Calculated properties

intermetallic Cs2Rb6AuIn11 (R-3c) by r2SCAN meta-GGA => crystallographic density Dx 4.49 g/cm^3, energy above the lowest-energy combination of other phases -4 meV per atom, cohesive energy (E_coh) 2.08 eV per atom
Na3NdCl6 (R3) by r2SCAN+rVV10 (remark: 4f levels left out) => calculated energy gap 5.6 eV
AcTe3 (actinium telluride) (Cmcm) by r2SCAN+rVV10 => shear modulus G 23 GPa, modulus of elasticity 57 GPa
TaSbO5 (Cc), (1 1 0) surface by r2SCAN meta-GGA => surface energy σ 1.3 J m⁻²
YPaO4 (yttrium protactinium oxide) (P4/mmm) by HSE06 hybrid DFT => mean atomic volume 13 Å3/atom
LiTiO2 (lithium titanium oxide) (I41/amd) by r2SCAN, from the optical spectrum => intraband plasma frequency 2.75 eV
Ga2Se3 (C2/m), temperature: 900, bands: hse06, carriers: holes, doping: 19 by perturbation theory (r2SCAN) => ε_inf specified in the AMSET settings 6.1
Y4ZrN3Cl4 (R-3m) by r2SCAN+D4, from the optical spectrum => intraband plasma frequency 3.24 eV